First-principles data

1. RbLiZnF6 (P312): vdW-DF-C09 formation energy -2.17 eV/atom
2. In3GaAlN5 (R3m): PBEsol elastic constant C44 52.70 GPa, Poisson's ratio (Hill average) 0.315, Vickers hardness (empirical estimate) 9.737 GPa, longitudinal speed of sound in a polycrystal 6.190 km/s, transverse speed of sound in a polycrystal 3.218 km/s, elastic Debye temperature 448.8 K
3. MgHgZn3S3Te2 (Cm): HSE06 volume 25.0 Å³/atom
4. Ga2SiSe (I-42d): r2SCAN lattice constant a 5.679 Å, lattice constant c 11.48 Å, density 4.421 g/cm³, mean distance to the nearest neighbour 2.428 Å, shortest distance from Si to its first shell of neighbours 2.384 Å, longest distance from Si to its first shell of neighbours 2.384 Å